Calculated properties

Crystal  System  Functional  Remark  Imaginary vibrational frequency of H in the fixed host (lowest of three modes) [cm⁻¹]  Rigid-host ν_vib(H) for the middle of the three modes [cm⁻¹]  Hydrogen vibrational wavenumber in the fixed host (highest of three modes) [cm⁻¹]
added hydrogen atom in amorphous Pd78Cu6Si16  in one cell, at the highest saddle of the easiest endless path, with nearby atoms Cu 1.67, Pd 1.70, Pd 1.76 Å away  r2SCAN  a learned potential made the glass  245  1052  1436